Task: estimate the r2SCAN meta-GGA result for an extra Mo atom in amorphous W2C (relaxed from the largest voids, mean over sites) (remark: not checked against measurements; a learned potential made the glass).
Answer: solution energy (against bulk Mo) 0.79 eV

Q: What does r2SCAN+rVV10 on r2SCAN geometries give for a single interstitial Al atom in a-SiO₂ (charge state +2, EF at midgap, averaged over the lowest-energy site of each cell) (remark: not checked against measurements; a learned potential made the glass; charge or spin leaves the guest in some cells)?
A: The solution energy (against bulk Al) is 2.33 eV and the solution energy (against a free Al atom) is -1.41 eV.

Q: What does RPBE on rescaled r2SCAN geometries give for interstitial P in tetragonal AlTi (#123) (ground-state configuration, P adjacent to 4 Ti and 2 Al, for PH₃ reacting to give dissolved P and free H₂) (remark: not checked against measurements; run without spin, though r2SCAN would give the crystal moments)?
A: The solution energy (without zero-point energy) is 0.97 eV and the solution energy (with zero-point energy from r2SCAN) is 0.83 eV.

Q: What does RPBE on rescaled r2SCAN geometries give for O trapped at a vacancy of Si in orthorhombic RhSi (#62) (O neighboring 2 Si and 1 Rh, vacancy creation included, reference states: O₂(g) for added O, elemental silicon for removed Si) (remark: not checked against measurements)?
A: The solution energy (without zero-point energy) is 1.74 eV and the solution energy (with zero-point energy from r2SCAN) is 1.76 eV.

Task: estimate the HSE06 on r2SCAN geometries result for an extra La atom in amorphous SiOCN with 11% H (charge +1, Fermi level at mid-gap, mean over cells' lowest sites) (remark: not checked against measurements; the glass is a bond-switching model).
Answer: solution energy (against a free La atom) -6.17 eV

Task: estimate the HSE06 on r2SCAN geometries result for an Li atom dissolved interstitially in amorphous SiOCN with 11% H content (charge state +1, EF at midgap, averaged over the lowest-energy site of each cell) (remark: not checked against measurements; the glass is a bond-switching model).
Answer: solution energy (against a free Li atom) -2.99 eV

Q: What does rev-vdW-DF2 on r2SCAN+rVV10 geometries give for one triplet O2 molecule in organosilica glass (SiCOH) with Si:CH3 = 3:1 (model composition Si₃₀C₁₀O₅₅H₃₀) (lowest-energy solute site in one amorphous cell, centred 2.65 Å from the nearest atom of the solute-free host, minimum solute–host separation r(O–H) = 2.66 Å) (remark: not checked against measurements; the glass is a bond-switching model; the search can miss sites where the gas takes an electron or reacts)?
A: The solution energy (from the free gas, negative if bound) is -0.18 eV.

Q: What does PBE0-D3(BJ) on r2SCAN+rVV10 geometries give for one HF molecule in porous low-k organosilicate glass (SiCOH) with two methyl groups per three Si atoms (simulated as Si₂₇C₁₈O₄₅H₅₄) (lowest-energy solute site in one amorphous cell, centred 2.62 Å from the nearest atom of the solute-free host, minimum solute–host separation r(H–O) = 1.66 Å) (remark: not checked against measurements; the glass is a bond-switching model)?
A: The solution energy (from the free gas, negative if bound) is -0.45 eV.

Task: estimate the optB86b-vdW on r2SCAN geometries result for a Cu substitutional on Al in tetragonal AlN₂Ti (#141) (alloy with ordered site occupancies) (remark: not checked against measurements).
Answer: solution energy (against bulk Cu and bulk Al) 3.14 eV

Q: What does RPBE on r2SCAN geometries give for interstitial Cu in orthorhombic MoN (#62) (remark: not checked against measurements; the perfect host can distort, which makes this less sure)?
A: The solution energy (against bulk Cu) is 6.36 eV.

Task: estimate the PBEsol on rescaled r2SCAN geometries result for interstitial B in cubic CTi (#225) (minimum-energy position, 4 C and 4 Ti around B, α-B (rhombohedral) as the reservoir) (remark: not checked against measurements).
Answer: solution energy (without zero-point energy) 1.71 eV

Q: What does r2SCAN on r2SCAN+rVV10 geometries give for one CO molecule in low-density amorphous SiO₂ network (lowest-energy solute site in one amorphous cell, centred 3.05 Å from the nearest atom of the solute-free host, minimum solute–host separation r(C–O) = 2.93 Å) (remark: not checked against measurements; the glass is a bond-switching model)?
A: The solution energy (from the free gas, negative if bound) is -0.07 eV.

Q: What does PBE0-D3(BJ) on r2SCAN+rVV10 geometries give for one Ne atom in OSG (SiCOH) with one methyl group per Si atom (modeled as Si₂₂C₂₂O₃₃H₆₆) (lowest-energy solute site in one amorphous cell, centred 2.54 Å from the nearest atom of the solute-free host, minimum solute–host separation r(Ne–H) = 2.61 Å) (remark: not checked against measurements; the glass is a bond-switching model)?
A: The solution energy (from the free gas, negative if bound) is -0.05 eV.

Q: What does r2SCAN on r2SCAN+rVV10 geometries give for one Ar atom in amorphous organosilicate dielectric (SiCOH) with a CH₂ bridge fraction of 0.25 (model composition Si₃₂C₁₆O₄₈H₃₂) (lowest-energy solute site in one amorphous cell, centred 2.85 Å from the nearest atom of the solute-free host, minimum solute–host separation r(Ar–H) = 2.88 Å) (remark: not checked against measurements; the glass is a bond-switching model)?
A: The solution energy (from the free gas, negative if bound) is -0.05 eV.

Q: What does RPBE give for interstitial O in Co (Fm-3m) (ferromagnetic, most stable site, O next to 6 Co, O taken from O2 gas) (remark: this method missed its lab check on heats of solution)?
A: The solution energy (without zero-point energy) is 0.16 eV and the solution energy (with zero-point energy) is 0.19 eV.

Task: estimate the r2SCAN+rVV10 on r2SCAN geometries result for an extra Na atom in amorphous Zr2Al2O7 (charge +1, Fermi level at mid-gap, mean over cells' lowest sites) (remark: not checked against measurements; a learned potential made the glass).
Answer: solution energy (against bulk Na) -1.51 eV and solution energy (against a free Na atom) -2.64 eV

Q: What does PBEsol on r2SCAN geometries give for atomic Al incorporated interstitially in a-C:H ([H] = 36 at.%) (for q = 0, averaged over cells with only the lowest-energy site of each counted) (remark: not checked against measurements; the glass is a bond-switching model; the glass settled further in some cells; charge or spin leaves the guest in some cells; an electronic state is unsure)?
A: The solution energy (against bulk Al) is 1.31 eV and the solution energy (against a free Al atom) is -2.50 eV.

Q: What does PBEsol on r2SCAN geometries give for a single interstitial Na atom in a-Ta₇₅Si₂₅ (optimized from starting points in the largest free-volume pockets, avg. over sites) (remark: not checked against measurements; a learned potential made the glass)?
A: The solution energy (against bulk Na) is 4.15 eV.

Task: estimate the RPBE on rescaled r2SCAN geometries result for interstitial H in Hf (P63/mmc) (most stable site, H taken from H2 gas).
Answer: solution energy (without zero-point energy) -0.22 eV and solution energy (with zero-point energy from r2SCAN) -0.11 eV

Task: estimate the HSE06 on r2SCAN geometries result for a single interstitial Mg atom in a-GeO₂ (charge state +2, EF at midgap, averaged over the lowest-energy site of each cell) (remark: not checked against measurements; a learned potential made the glass).
Answer: solution energy (against a free Mg atom) -5.52 eV

Task: estimate the PBEsol on rescaled r2SCAN geometries result for interstitial F in cubic RuSi (#221) (lowest-energy site, F coordinated by 1 Si, host Si pushed off lattice sites, relative to F₂ gas) (remark: not checked against measurements).
Answer: solution energy (without zero-point energy) 2.63 eV and solution energy (with zero-point energy from r2SCAN) 2.68 eV

Task: estimate the RPBE on rescaled r2SCAN geometries result for F trapped at a vacancy of Ta in cubic CTa (#225) (F next to 5 Ta and 7 C, host C displaced off the lattice sites, including the vacancy's formation, F taken from F2 gas, removed Ta referred to the pure element) (remark: not checked against measurements).
Answer: solution energy (without zero-point energy) 3.36 eV and solution energy (with zero-point energy from r2SCAN) 3.37 eV

Task: estimate the HSE06 on r2SCAN geometries result for a-SiOₓ, x = 1.5, with a single Mg interstitial (charge state +2, EF at midgap, averaged over the lowest-energy site of each cell) (remark: not checked against measurements; the glass is a bond-switching model; the glass settled further in some cells).
Answer: solution energy (against a free Mg atom) 0.18 eV

Task: estimate the r2SCAN+rVV10 result for one H2O molecule in hydrogenated amorphous silicon carbonitride (SiCN:H) with 21% H (modelled as Si46N32C26H28) (at one cell's lowest site, centred 1.9 Å from the nearest atom of the undisturbed glass, closest contact H to H 1.59 Å) (remark: not checked against measurements; the glass is a bond-switching model; for the intact gas, which may also react with the glass).
Answer: solution energy (from the free gas, negative if bound) -0.56 eV and zero-point correction to the solution energy 0.08 eV